Calculated properties

| Crystal | Space group | Theory | Result |
|---|---|---|---|
| Mg4IrPdGe2 | P-6m2 | MACE-MPA-0 (machine-learned potential) | bulk modulus K 86 GPa |
| LaAuAl | C2/m | r2SCAN | bulk resistivity at room temperature 44.6 uOhm cm |